First-principles data

We ran DSH on tetragonal Al2BAs3 (I-4m2) ((001) biaxial strain, ε = +0.75%) and found that its calculated band gap is 1.58 eV.
When hexagonal SrMgSi4 (P6/mmm) is calculated with GGA-PBEsol, the bulk modulus is 57 GPa.
When trigonal Zr3NbGa2C2 (P3m1) is calculated with r²SCAN, the density is 6.755 g/cm³, the mean distance to the nearest neighbour is 2.427 Å, the lattice constant a is 3.280 Å, the lattice constant c is 13.98 Å and the mean distance from the Ga site to its 12 nearest neighbours is 3.107 Å.
We ran HSE on Nb6PdRh (Pm-3) and found that its calculated band gap is 0.00 eV.